Simulation summary

An ordered monolayer of the thiol C11H25NS (R-SH → RS* + ½ H2, R = 11-aminoundecyl) on adsorbate-free RuAl(110) (3.19 molecules per nm², 2 per cell) was studied in rev-vdW-DF2 (remark: not checked against measurements; r2SCAN+rVV10's magnetism here may be an artefact), where its reaction energy per molecule (from the uncoated surface and the gas, negative if favourable) equals -3.06 eV, its reaction energy per area (from the uncoated surface and the gas, negative if favourable) equals -9.8 eV/nm² and its work function of the uncoated surface equals 4.97 eV. Within DD-PBE0, F on O's site in amorphous In-Ga-Zn oxide (In:Ga:Zn = 5:1:3) (remark: a learned potential made the glass; not checked against measurements; some sites trap no further electrons; some of its traps are shallow in r2SCAN, and may ionise in a larger cell) is found to have a standard deviation over sites of the transition level (+1/-1) of 0.26 eV. the reaction Ni(CH2CHCH2)(Cp)* → Ni(CH2CHCH)(Cp)* + H* on Si-terminated NiSi2(111) precovered with 5.2 CH3 per nm² (1.15 nm² cell) was studied in RPBE//rev-vdW-DF2 (remark: it binds differently on the clean surface), where its energy of the transition state less that on the clean surface, both relative to the gas equals 1.51 eV. An In atom (neighbours O at 2.05, 2.16, 2.16, 2.19 and 2.25 Å; nearest metal In at 3.02 Å; 2.42 Å from the defect) at an O vacancy (charge +2; the missing O was bonded to 2 In and 2 Zn; nearest metals Zn at 2.0 Å, In at 2.2 Å, Zn at 2.3 Å, In at 2.4 Å and In at 3.6 Å) in amorphous InZnO_x (In/Zn = 2/1) was studied in HSE06 on r2SCAN geometries (remark: such values missed their lab check, which had only other elements; a learned potential made the glass; includes a lasting rearrangement of the glass; the sign means little, as η is near 1), where its quadrupole coupling C_Q of ¹¹⁵In equals -309 MHz and its field-gradient asymmetry η equals 0.95. Within r2SCAN-D4//ωB97X-D3(BJ), the reactant complex (RC) of the protolysis PtCl2(CO)2(g) + CH3CH2OH(g) → Pt(CH3CH2O)Cl(CO)2(g) + HCl(g) (singlet) (remark: not checked against measurements) is found to have an enthalpy at 298 K relative to the separated reactants of -25.3 kJ/mol. A surface As atom (bonded to H and 3 In; 0.4 Å below the adsorbate-free surface's top heavy atom) beside the adsorbed product of the step H2O → OH* + H* (H2O dissociates at a bond to H) on bare InAs(110) (coverage 0.64 per nm²) was studied in HSE06 ΔSCF on r2SCAN+rVV10 geometries (remark: its lab check passed, but had no case like this; its calibration, in a metal, may not carry over; the product may have lower forms), where its core-level As 3d5/2 binding energy (from the vacuum level of the adsorbate-free surface, calibrated to one measured line) equals 45.98 eV. Within HSE06+D3(BJ)//r2SCAN+rVV10, a 6-atom molybdenum cluster on the bare (0001) face of β-Si$_{3}$N$_{4}$ (lowest form found, unreacted with the surface) (remark: the same calculation in r2SCAN+rVV10 missed its lab check; the intact adatom is only metastable; the program warned about an electronic state; the surface is metastable, as it has a lower form; the flat form isn't level) is found to have a binding energy per atom against isolated adatoms (positive if bound) of -0.32 eV. The band of the antisymmetric N-H stretch of NH2 bonded to two Ir (2 modes per cell) at the reacting site after the step N2H4 → NH2* + NH2* (N2H4 dissociates at its N-N bond) on clean Ir(111) surface (1.0 nm² cell) was studied in r2SCAN+rVV10 (remark: the product may have lower forms), where its mean length of the stretching bonds equals 1.016 Å and its Cartesian force constant between the bond's two atoms (along the bond) equals 40.2 eV/Å². Within r2SCAN+rVV10//rev-vdW-DF2, dissociation of adsorbed AlH$_{2}$Cl into AlH$_{2}$* and Cl* on Al-terminated Ni$_{2}$Al$_{3}$(10$\bar{1}$1) (remark: this method puts whole depositions too far uphill) is found to have a reaction energy (each species adsorbed separately) of -0.18 eV. Within DFT (r2SCAN), a free-standing 3.1 nm thick (110) film of PtAl [P2$_{1}$3, no. 198] (54 atomic layers, both faces Al-terminated and cut 0.65 Å above the next Al/Pt layer) is found to have a density of states at the Fermi level of 0.212 states/(eV atom). The complex formed by a C dopant on an O site and a Nb dopant on a Hf site in monoclinic HfO$_{2}$ [P2$_{1}$/c, no. 14] (charge +2, spin 1/2, on the O site with 3 Hf at a mean 2.08 Å, about C1 symmetry, nucleus: Hf with 7 O at 2.04 to 2.29 Å, 3.06 Å from the atom with the most spin) was studied in hybrid DFT (HSE06), where its net spin on the atom (in its Voronoi cell) equals 0.006 electrons and its net d spin on the atom (in its PAW sphere) equals 0.004 electrons. Within DFT (PBEsol), the band of the torsion of OH bonded to Zr (one mode per cell) at the reacting site before the step Zr-O-H* + Hf(NMe2)4 → Zr-O-Hf(NMe2)3* + HNMe2 (earlier: ZrCl4 binds at O-H and loses Cl as HCl, then H2O replaces the grafted group's Cl with OH, releasing HCl (three times)) on α-cristobalite SiO$_{2}$(101) slab bearing 4.9 single silanols (≡Si-OH) per square nanometer of surface (1.6 nm² cell) (remark: not checked against measurements; less sure, as it couples to atoms that were held; rough, from few k-points) is found to have an infrared intensity (per cell, summed over both in-plane directions) of 14 km/mol.